DFT results

Calculations on FeCo4Mn (P6/mmm) (+2.4% uniaxial strain along [0001]) with r2SCAN (remark: doubtful) yield a density of states within about 0.2 eV of the Fermi energy of 0.904 states/eV per atom, a spin polarization around the Fermi energy of -50.99 %, a highest spin magnetic moment among all atomic sites of 3.987 μ_B, an E_strained − E_unstrained of 6.266 meV atom⁻¹ and an applied uniaxial stress (σ > 0 for tension) of 5.228 GPa.
With PBEsol, we obtain for Sn7S2Se2Te3 (R-3m) an isotropic shear modulus μ (Hill approximation) of 30.90 GPa, an aggregate Young's modulus Y (VRH) of 77.68 GPa, an elastic constant C11 of 93.58 GPa, an elastic constant C12 of 28.04 GPa, an elastic constant C13 of 40.74 GPa and an elastic constant C33 of 73.67 GPa.